Simulation summary

[DFT (r2SCAN)] Mn3SnN in Cmcm: bulk modulus = 85 GPa
[r²SCAN+rVV10] NiTiTe2 in Pmna: formation energy from the elements = -0.67 eV atom⁻¹
[DFT (r2SCAN)] CuHgF8 in P-1 (remark: the magnetic order is undecided): total magnetic moment per atom = 0.10 Bohr magnetons per atom
[DFT (r2SCAN)] CrNiC in P21/m: volume = 9.3 Å^3/atom
[PBEsol+DMFT at 600 K with a fixed double counting, paramagnetic] VCo2Ni6Si2 in Immm, double counting: fixed, bands: pbesol, kelvin: 600: DMFT gap in the paramagnetic phase = 0.0 eV, mass renormalisation factor within DMFT = 1.48, linear specific-heat coefficient γ (DMFT, per f.u.) = 30.8 mJ/(mol K²), largest screened local moment along one axis from paramagnetic DMFT = 0.34 μ_B, largest DMFT instantaneous on-site magnetic moment (z component) = 1.86 μ_B
[DFT (r2SCAN)] TbTiVN4 in P212121: formation energy from the elements = -1.54 eV atom⁻¹
[DFT (r2SCAN)] (112) Fe6AlSi surface in P4/mmm: WF = 4.72 eV
[DFT (PBEsol)] YZn11 in Pm-3m: total magnetic moment per atom = 0.00 Bohr magnetons per atom
[DFT (r2SCAN)] Sr2La2Mn3AlSi4B12 in C2: theoretical density = 4.45 g/cm3, cohesive energy = 5.43 eV atom⁻¹, N(EF) = 0.217 per eV per atom
[DFT (PBEsol)] VMo2MnB8 in R3m: theoretical density = 6.44 g/cm3, ΔE vs. competing phases = 27 meV per atom, N(EF) = 0.29 per eV per atom
[DFT (r2SCAN)] PtAu2O5 in Pbam, without spin polarization: volume = 13.8 Å^3/atom
[r²SCAN+U] SrNdMnRuO6 in P21: volume = 12.1 Å^3/atom
[DFT (r2SCAN)] AuGaSiO5 in Pmma: volume = 12.5 Å^3/atom
[DFT (r2SCAN)] MgNi3S4 in R-3m, (10-17) surface: E_surf = 0.74 J/m2
[r²SCAN+rVV10] Ga2AlSbSe3 in Cm: G = 28 GPa, E-modulus = 70 GPa
[r²SCAN+U] GeV2O5 in Fddd: theoretical density = 4.42 g/cm3, ΔE vs. competing phases = 18 meV per atom